{"compound": "ZnInAsSe", "space_group": "R3m", "method": "SevenNet-0 (machine-learned potential)", "lowest zone-center optical phonon frequency (negative if imaginary) [1/cm]": 48.64}
{"compound": "Ti₆Zn₂C", "space_group": "Fm3̄m", "method": "MACE-MPA-0 (machine-learned potential)", "lowest zone-center optical phonon frequency (negative if imaginary) [1/cm]": 86.41}
{"compound": "Sc₅Co₄Pb", "space_group": "P4/mmm", "method": "GGA-PBEsol", "lowest zone-center optical phonon frequency (negative if imaginary) [1/cm]": 39.08}
{"compound": "Sc2S2Se", "space_group": "R3m", "method": "PET-OMAD-S+D3(BJ) (machine-learned potential)", "lowest zone-center optical phonon frequency (negative if imaginary) [1/cm]": 89.03}
{"compound": "CaO6I2", "space_group": "C2/c", "method": "MACE-MPA-0 (machine-learned potential)", "lowest zone-center optical phonon frequency (negative if imaginary) [1/cm]": 33.75}
{"compound": "TiZr2Ru4Ge2Si2", "space_group": "Immm", "method": "PET-OMAD-S (machine-learned potential)", "lowest zone-center optical phonon frequency (negative if imaginary) [1/cm]": 108.2}
{"compound": "C₁₀H₄F₂O₂Se", "space_group": "Pnma", "method": "rVV10", "lowest zone-center optical phonon frequency (negative if imaginary) [1/cm]": 20.81}
{"compound": "PtAu₄Cu₃", "space_group": "Pmmm", "method": "PET-OMat-S (machine-learned potential)", "lowest zone-center optical phonon frequency (negative if imaginary) [1/cm]": 52.01}
{"compound": "FePd₃Ni₄", "space_group": "I4/mmm", "method": "r2SCAN meta-GGA", "lowest zone-center optical phonon frequency (negative if imaginary) [1/cm]": 111.6}
{"compound": "KSbF6", "space_group": "R-3", "system": "on the lattice of KUF6", "method": "HISS", "lowest zone-center optical phonon frequency (negative if imaginary) [1/cm]": 34.60}
{"compound": "Ta3Mo4", "space_group": "I4/mmm", "method": "PET-OMat-S (machine-learned potential)", "lowest zone-center optical phonon frequency (negative if imaginary) [1/cm]": 65.16}
{"compound": "copper(I) dicyanamide", "space_group": "Cmcm", "method": "rVV10", "lowest zone-center optical phonon frequency (negative if imaginary) [1/cm]": 10.92}
{"compound": "LuYO₄", "space_group": "Cm", "method": "MACE-MPA-0 (machine-learned potential)", "lowest zone-center optical phonon frequency (negative if imaginary) [1/cm]": 105.3}
{"compound": "MgAu₂SiSe₄", "space_group": "I4̄2m", "method": "r2SCAN meta-GGA", "lowest zone-center optical phonon frequency (negative if imaginary) [1/cm]": -40.02}
{"compound": "Mn₃NP", "space_group": "Cmcm", "method": "r2SCAN meta-GGA", "remark": "doubtful", "lowest zone-center optical phonon frequency (negative if imaginary) [1/cm]": 142.1}
{"compound": "La2Pd3CuAl4", "space_group": "P-4m2", "method": "PET-OMAD-S (machine-learned potential)", "lowest zone-center optical phonon frequency (negative if imaginary) [1/cm]": 45.79}
{"compound": "Ca2MgO2I2", "space_group": "C2/m", "method": "GGA-PBEsol", "lowest zone-center optical phonon frequency (negative if imaginary) [1/cm]": 54.29, "strong optical absorption onset E_onset at 10 μm⁻¹ [eV]": 4.277, "reflectivity R(λ = 589 nm) [%]": 15.19, "real refractive index (589 nm)": 2.277, "extinction coefficient k at 589 nm": 0.000, "real refractive index (193 nm)": 2.240}
{"compound": "B1 indium mononitride", "system": "-2.4% biaxial strain in (001), no Poisson relaxation", "method": "SevenNet-l3i5 (machine-learned potential)", "lowest zone-center optical phonon frequency (negative if imaginary) [1/cm]": 238.6}
{"compound": "MnHg₃Se₄", "space_group": "P4̄3m", "method": "GGA-PBEsol", "lowest zone-center optical phonon frequency (negative if imaginary) [1/cm]": 18.62}
{"compound": "Ag₄Au₅Mn", "space_group": "P2/m", "method": "GGA-PBEsol", "remark": "not the ground state", "lowest zone-center optical phonon frequency (negative if imaginary) [1/cm]": 51.20}
{"compound": "Fe₅Co₂Ge", "space_group": "I4/mmm", "method": "SevenNet-0 (machine-learned potential)", "lowest zone-center optical phonon frequency (negative if imaginary) [1/cm]": -90.09}
{"compound": "carbon bisulfide", "space_group": "P4₂/mnm", "system": "under 1.5 GPa", "method": "HSE06+D3", "lowest zone-center optical phonon frequency (negative if imaginary) [1/cm]": 58.64}
{"compound": "Co₄Pd₃Mn₂", "space_group": "C2/m", "method": "PET-OMat-S (machine-learned potential)", "lowest zone-center optical phonon frequency (negative if imaginary) [1/cm]": 111.6}
{"compound": "Co₂NbGe₂", "space_group": "I4/mmm", "method": "HSE06 hybrid DFT", "lowest zone-center optical phonon frequency (negative if imaginary) [1/cm]": 129.3}
{"compound": "LaCoAs₂", "space_group": "P4/nmm", "method": "MACE-MPA-0 (machine-learned potential)", "lowest zone-center optical phonon frequency (negative if imaginary) [1/cm]": -127.4}
{"compound": "AgScS₂", "space_group": "P3m1", "method": "GGA-PBEsol", "lowest zone-center optical phonon frequency (negative if imaginary) [1/cm]": 60.40, "average high-frequency dielectric constant": 8.920, "polarization-averaged long-wavelength refractive index": 2.987}
{"compound": "Cs2U2O7", "space_group": "C2/m", "system": "+2.25% biaxial strain in the (001) plane", "method": "r2SCAN meta-GGA", "lowest zone-center optical phonon frequency (negative if imaginary) [1/cm]": 41.90, "average high-frequency dielectric constant": 3.700, "polarization-averaged long-wavelength refractive index": 1.924}
{"compound": "Sc₂Ir₃PdSi₄", "space_group": "P4̄m2", "method": "SevenNet-0 (machine-learned potential)", "lowest zone-center optical phonon frequency (negative if imaginary) [1/cm]": 37.05}
{"compound": "TaW₆Al", "space_group": "R3̄m", "method": "PET-OMat-S (machine-learned potential)", "lowest zone-center optical phonon frequency (negative if imaginary) [1/cm]": 100.9}
{"compound": "PbGe₃O₈", "space_group": "C2/m", "method": "MACE-MPA-0 (machine-learned potential)", "lowest zone-center optical phonon frequency (negative if imaginary) [1/cm]": 90.33}
{"compound": "YSc₂ZnN", "space_group": "P4/mmm", "method": "GGA-PBEsol", "lowest zone-center optical phonon frequency (negative if imaginary) [1/cm]": 97.35}
{"compound": "ordered MnAl₂.₅Ga₀.₅", "space_group": "Pbam", "method": "GGA-PBEsol", "remark": "not the ground state", "lowest zone-center optical phonon frequency (negative if imaginary) [1/cm]": 73.18}